## orthorhombic SnRb$_2$O$_2$S [Cmcm]
r2SCAN+rVV10 results
density: 4.46 g/cc
formation energy with respect to competing phases: -28 meV per atom
atomization energy per atom: 3.98 eV/atom